## ThCd2 (11-20) [No. 191], thickness t = 10.0 Å
BEEF-vdW results
workfunction: 4.04 eV

## WRh4Pt4 (1 0 0) [No. 139], thickness t = 8.2 Å
rMS-RPBEl results
workfunction: 4.99 eV

## MgIrGe (10-10) [No. 189], thickness t = 11.4 Å
DFT (r2SCAN) results
workfunction: 4.13 eV

## V3CoNi2 (1 1 0) [No. 123], thickness t = 3.5 Å
hybrid DFT (HSE06) results
workfunction: 4.24 eV

## VAu3 (1 0 0) [No. 129], thickness t = 7.8 Å
DFT (PBEsol) results
workfunction: 4.78 eV

## MgMnAu2 (1 1 0) [No. 123], thickness t = 4.5 Å
PBEsol+SOC results
workfunction: 4.14 eV

## Zr6Ga2Al, (10-10) film, about 13 Å thick (on the ordered crystal's own axes)
N12 results
workfunction: 3.39 eV

## Ba3SnCl2 (0 0 1) [No. 71], thickness t = 13.7 Å
DFT (PBEsol) results
workfunction: 1.67 eV

## MoPd2Au2 (10-10) [No. 164], thickness t = 9.7 Å
DFT-LDA results
workfunction: 5.17 eV

## RhGeTe (0 1 0) [No. 61], thickness t = 9.6 Å
DFT (PBEsol) results
workfunction: 4.42 eV

## zinc-blende boron monophosphide (1 1 0) [No. 216], thickness t = 4.8 Å
DFT (r2SCAN) results
remark: doubtful
workfunction: 5.98 eV

## AgAuPdSn [P3m1], (11-20) surface, 6.2 Å film
DFT (PBEsol) results
workfunction: 4.47 eV

## TiRu3Al2 (11-20) [No. 164], thickness t = 8.5 Å
DFT (r2SCAN) results
workfunction: 4.71 eV

## Pt6Ni5P [Immm], (001) surface, 11.5 Å film
HSE12s results
remark: doubtful
workfunction: 4.94 eV

## Mg2Sc3Ni2, (110)-oriented slab, slab thickness of about 11 Å, indexed in the ordered cell, Mg atoms nearest the surface replaced with Cd
DFT (PBEsol) results
workfunction: 3.87 eV

## WRu5 [P-62m], (10-10) surface, 8.2 Å film
TM results
workfunction: 4.48 eV

## CoAu2Zn5, (100)-oriented slab, slab thickness of about 8 Å, indexed in the ordered cell, Au atoms nearest the surface replaced with Pt
hybrid DFT (HSE06) results
workfunction: 4.36 eV

## ZrSHBr, neutral S antisite on the Br site in a sheet, supercell of 48 atoms
hybrid DFT (HSE06) results
remark: doubtful: the k-mesh, or the interpolation on it, may be too coarse
workfunction: 7.29 eV

## HfZr2Cr2N5 [C2/m], (010) surface, 8.9 Å film
hybrid DFT (HSE06) results
workfunction: 2.36 eV

## ZrNb2N [P4/nmm], (100) surface, 8.2 Å film
MS0 results
workfunction: 3.30 eV

## chromium tetraphosphide, (001)-oriented slab, roughly 11 Å in thickness, outermost P sites occupied by Sb
DFT (PBEsol) results
workfunction: 4.49 eV

## Y3ScIn4, (110)-oriented slab, roughly 10 Å in thickness, outermost In sites occupied by Ga
DFT-LDA results
workfunction: 3.18 eV

## YRh3P (1 0 0) [No. 107], thickness t = 3.9 Å
hybrid DFT (HSE06) results
workfunction: 4.13 eV

## CrAs2 [Cmc21], (100) surface, 9.1 Å film
DFT (r2SCAN) results
workfunction: 4.45 eV